First-principles data

| crystal | symmetry | case | method | vibrational quantum of O for the lower of two modes orthogonal to the reaction coordinate (rigid host) [meV] | higher vibrational energy ħω of O perpendicular to the migration path (host atoms fixed) [meV] |
|---|---|---|---|---|---|
| niobium(III) nitride (NbN) | P-6m2, no. 187 | migration of the O interstitial, at the highest saddle for diffusion along [001], O next to 3 N and 6 Nb | r²SCAN | 88 | 88 |
| NbC | Fm-3m | O migration by the interstitial mechanism, at rest O takes a site of C and pushes that atom out, at the highest saddle for diffusion in three dimensions, O next to 4 C and 3 Nb | r²SCAN | 76 | 76 |